First-principles data

Task: estimate the r2SCAN with a full core hole result for an O atom (neighbours Ga at 1.76 Å (which has 4 O), Ga at 1.79 Å (4 O)) in amorphous InGaZnO4 with a low mass density of 5.53 g cm⁻³ (quenched sample no. 5, free of defects, convolved with a 1 eV broadening function, energies calibrated on the observed peak of ZnO) (remark: such values missed their lab check; a learned potential made the glass).
Answer: rising-edge energy at 0.25 Mb in the O K-edge absorption spectrum 531.40 eV, O K-edge XAS centroid (528–548 eV) 538.41 eV, location of the 1st of 2 maxima in the O K-edge absorption cross-section 534.6 eV and O K-edge photoabsorption peak location (no. 2 of 2) 544.0 eV

Q: What does PW6B95-D3(BJ)//ωB97X-D3(BJ) give for the gas-phase ligand exchange Cu(dmap)2 + SiH(CH3)3 → CuH(dmap) + Si(CH3)3(OCH(CH2N(CH3)2)(CH3)) (dmap: 1-dimethylamino-2-propoxide) (remark: not checked against measurements)?
A: The enthalpy change of the reaction at 298 K is 39.4 kJ/mol.

Task: estimate the ωB97X-D3(BJ) result for gaseous Co(CO)2(NO)(NH3)⁻ (doublet, in loosely held pieces, anion of: amminedicarbonyl(nitrosyl)cobalt).
Answer: shortest d(Co–C) 1.758 angstrom and shortest d(Co–N) 1.711 angstrom

Q: What does DFT-r2SCAN give for an O atom (bonded to 3 In and 1 Zn; 3.88 Å from the defect) at interstitial H (charge +1; as a hydroxyl; nearest metals Zn at 2.4 Å, In at 2.5 Å, In at 2.6 Å, In at 2.7 Å and In at 3.0 Å) in amorphous phase of In-Ga-Zn-O with 5:1:6 cation stoichiometry (remark: not checked against measurements; a learned potential made the glass; the structure isn't a minimum in HSE06; without the cell's charged background, about 0.2 eV higher per unit of positive charge; with the core hole its sign may differ)?
A: The ΔEB(O 1s, initial state) with respect to the pristine-film O average is 0.58 eV and the initial-state ΔBE(O 1s) vs. the same atom without the defect is 0.12 eV.

Task: estimate the TASK result for a vacant As site near the interface of Al2O3 with As-terminated GaAs(001) (3.6 Å into the GaAs from interface 1, the upper As-terminated (001) face of GaAs against Al2O3, at a site bonded to 4 Ga) (remark: one site in one model; a metastable level in HSE06; the defect moves or rebonds away from this site; not converged with the cell's size; the same calculation in HSE06 missed its lab check).
Answer: Et − Ev (0/-1), GaAs 0.51 eV, Et − Ev (-1/-2), GaAs 0.94 eV and Et − Ev (-2/-3), GaAs 1.05 eV

Q: What does r2SCAN on r2SCAN+rVV10 geometries give for a surface Hf atom (bonded to 6 O, and to O of the adsorbate; 1.6 Å below the adsorbate-free surface's top heavy atom; one of 2 alike) beside the adsorbed product of the step O-Ti(OiPr)3* + H2O → O-Ti(OH)(OiPr)2* + iPrOH (earlier: Ti(OiPr)4 binds at O-H and loses OiPr as iPrOH) on hydroxylated monoclinic HfO2(-111), with 2.3 terminal OH and 2.3 bridging OH per nm² (coverage 0.76 per nm²) (remark: the product may have lower forms)?
A: The Bader atomic charge q(Hf) in the electronic ground state is 2.68 e, the Hf Bader charge (core-hole state, incl. hole charge) is 2.84 e and the spread of the Hf 4f7/2 initial-state shifts across like atoms (highest minus lowest) is 0.06 eV.

Task: estimate the DD-RSH-CAM result for substitutional Sn on the Al site (Sn_{Al}) in ordered In0.25Al0.75As (P-43m) (atomically ordered alloy) (remark: a lower state may be missing; a charge may not be stable; this method missed its lab check on levels).
Answer: PL FWHM (300 K, hole capture, initial charge 0) 0.25 eV

Q: What does r2SCAN-D4/SMD//B3LYP-D4 give for the aqueous cleavage of the Si-Sb bond of Si(OH)3-SbH2 (a cluster model of antimony-doped silicon) by HF (3 extra explicit H2O, [etchant] = 1 M, associative pathway) (remark: this method missed its lab check; the change with temperature is unreliable)?
A: The base-10 logarithm of the per-bond Eyring rate in s⁻¹ at 80 °C and an etchant concentration of 1 mol L⁻¹ is 4.3.

Q: What does transition-state theory on r2SCAN+rVV10 give for the reaction SiH2I2(g) → SiH2I* + I* (dissociative adsorption) at neighbouring atoms of two dimers in one row (bare Si and bare Si) on otherwise H-covered Si(001)-2×1 (2.36 nm² cell) (remark: this method missed its lab check on barriers; a barrierless path may exist)?
A: The lg(r/s⁻¹) per free surface site, gas → TS, 1 Torr, 400 °C is 3.6, the lg(r/s⁻¹) per free surface site, gas → TS, 1 Torr, 600 °C is 2.9, the lg(r/s⁻¹) per free surface site, gas → TS, 1 Torr, 800 °C is 2.6 and the lg(r/s⁻¹) per free surface site, gas → TS, 1 Torr, 1000 °C is 2.4.

Q: What does HISS give for O-deficient site (V_O) with 2 F added, close to the a-SiO2/a-InGaZnO4 interface (5.6 Å from interface 1 on the amorphous SiO2 side) (remark: one site in one model; a lower state of another sort isn't counted; not checked against measurements)?
A: The total binding energy with respect to 2 isolated F atoms (positive = stable), Fermi level at the middle of the a-InGaZnO4 band gap is 5.77 eV and the passivation energy gain relative to 2 free F atoms (positive = bound), for the Fermi level at EC in a-InGaZnO4 is 9.11 eV.

Q: What does DFT-r2SCAN give for an O atom (bonded to 3 Ga; 3.23 Å from the defect) at interstitial H (charge -1; as H on metal; nearest metals Ga at 1.6 Å, Ga at 1.8 Å, Ga at 3.3 Å, Ga at 3.3 Å and Ga at 3.4 Å) in amorphous Ga2O3 (remark: such values missed their lab check; a learned potential made the glass; usually not the lowest form at this charge)?
A: The ¹⁷O QCC (C_Q) is 3.34 MHz and the asymmetry ηQ of the quadrupole coupling tensor is 0.24.

Task: estimate the rev-vdW-DF2 result for CH3O adsorbed on the Ru(0001) surface precovered with 9.8 × 10^14 O atoms/cm² (in-plane cell area 1.02 nm²) (remark: this method missed its lab check on clean surfaces).
Answer: E_form (ref. CH4(g), H2O(g), H2(g)) 0.65 eV and change in adsorbate binding energy from the clean surface (positive = weakened, negative = strengthened) 0.31 eV